Randomly placed interstitial O atoms in Ni2Al3 in P-3m1 (12.0 per 100 lattice sites, begun near sites of Ni, with those atoms pushed between the sites instead) was studied in GGA-PBEsol (remark: not fully relaxed), where its change in energy per interstitial (if begun instead on the site that a learned potential chose) equals 0.79 eV and its change in energy per interstitial (if begun instead on the site that a DFT search chose) equals 0.58 eV.